DFT results

[LAK on r2SCAN geometries] low-density a-InGaZnO4 model with ρ = 5.53 g·cm⁻³, H atom (neighbours Zn at 1.67 Å (which has 4 O), Zn at 1.72 Å (4 O); nearest O at 2.24 and 2.48 Å) with the most spin in its sphere at interstitial H (charge 0; as H on metal; nearest metals Zn at 1.7 Å, Zn at 1.7 Å, Ga at 3.0 Å, Zn at 3.3 Å and In at 3.4 Å) (remark: a learned potential made the glass; the structure isn't a minimum in HSE06; this form is never the stable one in HSE06): isotropic ¹H HFCC = 586 MHz, principal ¹H hyperfine coupling constant of least magnitude = 584 MHz, principal ¹H hyperfine coupling constant of intermediate magnitude = 585 MHz, strongest principal hyperfine coupling to the hydrogen-1 nucleus = 587 MHz
[PBEsol + Boltzmann transport with a constant mean free path] LaRh2P2 in P4/nmm, r²SCAN geometry (remark: not checked against measurements): transverse orbital magnetoresistance ratio averaged over three axes for field times mean free path of 100 T nm = 2.0 %, transverse orbital magnetoresistance ratio averaged over three axes for field times mean free path of 1000 T nm = 45 %, orbital Δρ/ρ (B ∥ I, three-axis average, Bℓ = 100 T nm) = 1.0 %, orbital Δρ/ρ (B ∥ I, three-axis average, Bℓ = 1000 T nm) = 16 %
[PBEsol ΔSCF on r2SCAN+rVV10 geometries] bare Cu2O(111), surface Cu atom (bonded to O, and to Cl of the adsorbate; 0.7 Å below the adsorbate-free surface's top heavy atom; one of 3 alike) beside the adsorbed product of the step HfCl4 → HfCl3* + Cl*, coverage 0.81 per nm² (remark: its lab check passed, but had no case like this; another termination may be more stable; the surface is metastable, as it has a lower form; the product may have lower forms; less sure, as electrons probably drifted into a level that the hole pulls down; less sure for a transition metal in a compound): ΔBE(Cu 2p3/2) vs. the substrate peak = -0.06 eV
[r2SCAN+rVV10] van der Waals stack of 3 MoSe2 monolayers in an AbA–BaB–AbA arrangement, bottom-up stacking notation, uppercase anions (remark: not checked against measurements): V_2 − V_1 (mean electrostatic potential at each layer's atoms, layers numbered from the bottom) = 7.2 mV, electron transfer into layer 2 from the underlying layer 1 = -0.09 ×10¹² cm⁻², V_3 − V_2 (mean electrostatic potential at each layer's atoms, layers numbered from the bottom) = -7.2 mV, electron transfer into layer 3 from the underlying layer 2 = 0.09 ×10¹² cm⁻²
[r2SCAN+SOC + Boltzmann transport with a constant mean free path] LaAlSi2 in P-3m1, r²SCAN geometry (remark: not checked against measurements): transverse orbital magnetoresistance ratio averaged over three axes for field times mean free path of 100 T nm = 2.2 %, transverse orbital magnetoresistance ratio averaged over three axes for field times mean free path of 1000 T nm = 76 %, orbital Δρ/ρ (B ∥ I, three-axis average, Bℓ = 100 T nm) = 1.8 %, orbital Δρ/ρ (B ∥ I, three-axis average, Bℓ = 1000 T nm) = 31 %
[LAK on r2SCAN geometries] amorphous multicomponent oxide with In, Ga and Zn cations in a mole ratio of 1:2:1, Ga atom (neighbours O at 1.87, 1.88, 1.90 and 2.02 Å; nearest metal Zn at 2.83 Å; 1.85 Å from the defect) at an O vacancy holding one H (charge 0; as H on metal; the missing O was bonded to 1 In and 2 Ga; nearest metals In at 1.7 Å, Ga at 1.8 Å, In at 2.7 Å, Ga at 2.8 Å and Ga at 3.3 Å) (remark: not checked against measurements; a learned potential made the glass; it may ionize in a larger cell; the isotropic part lacks core polarization; this form is never the stable one in HSE06): Ga-69 isotropic HFCC = 893 MHz, ⁶⁹Ga principal hyperfine coupling (smallest in magnitude) = 860 MHz, intermediate-magnitude principal value of the ⁶⁹Ga hyperfine tensor = 862 MHz, largest-magnitude ⁶⁹Ga A-tensor principal component = 957 MHz
[r2SCAN + Boltzmann transport with a constant relaxation time] Lu3Cu4Si4 in Immm, r2SCAN structure, axes a < b < c (remark: this method missed its lab check on Hall coefficients for a constant mean free path; a component's sign depends on the scattering that is assumed; so anisotropic that a polycrystal's value can lie far from the mean): low-field Hall coefficient R_0 for H ∥ a at T = 295 K = 5.00 ×10⁻¹⁰ m³/C, weak-field ordinary Hall coefficient at 295 K with the magnetic field along the b axis = -1.29 ×10⁻¹⁰ m³/C, low-field ordinary Hall coeff. (295 K, B ∥ c, n-type negative) = 9.80 ×10⁻¹⁰ m³/C, ordinary Hall coefficient R_0 in the weak-field limit at 295 K, averaged over directions (negative for electron-like carriers) = 4.50 ×10⁻¹⁰ m³/C
[transition-state theory on r2SCAN+rVV10] bare (001) face of TiSi2 in the C54 structure (Strukturbericht notation), reaction Hf(NEtMe)4 → Hf(NEtMe)3* + NEtMe* (with further changes of bonds; Hf(NEtMe)4 = tetrakis(ethylmethylamido)hafnium), cell footprint 1.57 nm², gas pressure set to 10 Pa (remark: this method missed its lab check on sticking probabilities; includes a rearrangement of the surface; other bonds change too; the product can fall back, so it assumes a further step that takes 1 s; the saddle may be that of another motion; the slab has a lower form): log10(r_net / s⁻¹) per site at 150 °C, competing reactions neglected = -1.5, log10(r_net / s⁻¹) per site at 250 °C, competing reactions neglected = -1.1, log10(r_net / s⁻¹) per site at 350 °C, competing reactions neglected = -0.7, log10(r_net / s⁻¹) per site at 450 °C, competing reactions neglected = -0.5